Simulation summary

formula & case & method & remark & result \\
\hline
Ge/Si(001)-2×1 with its top layer made of Ge and nothing else adsorbed & reaction SnH2* → SnH* + H* (decomposition of an adsorbed fragment; the group's H moves to a surface Ge atom that is two bonds from its site) bridging the two atoms of one dimer (Ge and Ge), 2.36 nm² cell & HSE06-D3(BJ)//r²SCAN+rVV10 & r2SCAN+rVV10 missed its lab check on barriers & energy barrier 0.58 eV; activation energy of the backward reaction 1.04 eV \\
gas-phase dissociative ionization e⁻ + YCp2Br → YCpBr + Cp⁺ + 2 e⁻ & - & r²SCAN-D4//ωB97X-D3(BJ) & not checked against measurements & thermodynamic threshold energy at 0 K 12.60 eV \\